At the rVV10 level, a freestanding sheet of Sb2Se3 (antimony(III) selenide) (No. 14) (2 layers) shows a mean distance to the nearest neighbour of 2.647 Å, a height between the outermost atoms of 8.373 Å and a mean spacing of the layers of 5.150 Å.

At the PBEsol level, a (100) slab of TeSe5 (No. 5) (10.5 Å film) shows a mean distance to the nearest neighbour of 2.470 Å, a distance between the film's outermost nuclei of 9.476 Å and a shortest distance between two atoms of 2.365 Å.